First-principles data

Formula & Symmetry & Theory & Result \\
\hline
InSnO$_2$F & P4mm, #99 & r²SCAN+rVV10 shifted to the HSE06 gap & refractive index in the long-wavelength limit 2.09; clamped-ion dielectric permittivity ε(∞) 4.36; n at 589 nm 2.18; double refraction at long wavelengths 0.026; refractive-index anisotropy at 589 nm 0.001; Abbe coefficient 14 \\
WCo$_2$Ni$_6$ intermetallic & C2/m, #12 & r²SCAN & mean atoms-in-molecules (AIM) charge on W 0.80 e; mean atoms-in-molecules (AIM) charge on Co 0.01 e; mean atoms-in-molecules (AIM) charge on Ni -0.14 e \\
SrHf4S8 & R-3m & r²SCAN & DOS at the Fermi level (SOC included) 0.32 per eV per atom \\
Zr$_2$CoCu intermetallic & P2$_1$/m, #11 & r²SCAN & ω$_p$ 2.32 eV; Fermi-surface rms average of v$_F$ 2.26 ×10⁵ m/s; ρλ 23.1 ×10⁻¹⁶ Ω m²; lowest Drude plasma frequency 2.30 eV; max. plasma freq. 2.35 eV; figure of merit ρλ along the optimal transport axis 21.8 ×10⁻¹⁶ Ω m² \\